Simulation summary

hydroxylated rutile SnO2(110) with terminal OH at 4.7 nm⁻² and bridging OH at 4.7 nm⁻², reaction O-H* + O-SnMe3* → (O)2SnMe2* + CH4 (later ligand exchange; following O-H* + SnMe4 → O-SnMe3* + CH4; the grafted Sn is bonded to one O of the surface), lateral cell area of 1.29 nm² by RPBE//r2SCAN+rVV10 (remark: r2SCAN+rVV10 missed its lab check on barriers; sensitive to the slab's thickness) → activation barrier 1.13 eV, reverse barrier (from the adsorbed products) 1.61 eV
Ge(001) 2×1 surface without co-adsorbates, reaction PHC(CH3)3* → PC(CH3)3* + H* (decomposition of an adsorbed fragment; the group's H moves to a surface Ge atom that is bonded to its site, and its P atom bonds to a surface Ge atom that is bonded to its site) at neighbouring atoms of two dimers in one row (Ge-PHC(CH3)3 and Ge-H), lateral cell area of 2.56 nm² by r2SCAN+rVV10 (remark: this method missed its lab check on barriers) → activation barrier 0.84 eV, reverse barrier 0.72 eV